Formula, Space group, System, Method, Remark, top zone-centre optical mode [cm^-1]
tin sesquioxide, "P2_1/c, no. 14", biaxially strained by -0.75% in the (001) plane, GGA-PBEsol, without LO-TO splitting, 631
FeCo2PdN, "P4/mmm, no. 123", sheared by +3.38% between the [110] and [001] axes, MACE-MPA-0 (machine-learned potential), without LO-TO splitting, 421